Computed values

At the r2SCAN shifted to the HSE06 gap + spin-orbit coupling level, rhombohedral strontium bismuth hafnium oxide SrBi₂HfO₆ (R3) shows a zero-frequency electronic refractive index of 2.26, an ε_inf of 5.12, a refractive index at 589 nm of 2.37, a long-wavelength Δn of 0.062, a birefringence Δn at 589 nm of 0.083 and an Abbe no. of 15.
At the r²SCAN level, tetragonal intermetallic MgIr₄Zn₈ (I4/mmm) shows a calculated bandgap energy of 0.00 eV.